Computed values

Within r2SCAN, a dilute Cu solute in TaFeCo (space group Imma) is found to have a heat of solution of Cu of 0.14 eV, a heat of solution of Cu at saturation of 0.14 eV, a change of volume by one atom of Cu of 0.7 Å³ and an excess of the heat at saturation over that from the element of 0.00 eV.
Within r2SCAN, CoNiRhZn (space group #216) is found to have a density of 9.62 g/cm³, an energy above competing phases of 113 meV/atom, a cohesive energy of 4.19 eV/atom and a states at Fermi level of 1.29 per eV per atom.
La3BiO3(100) (space group #12) was studied in r2SCAN, where its surface energy equals 0.61 J/m².
Within r²SCAN+rVV10, CaBi2Se4 (space group #166) is found to have a density of 6.48 g/cm³, an energy above competing phases of 18 meV/atom and a cohesive energy of 3.54 eV/atom.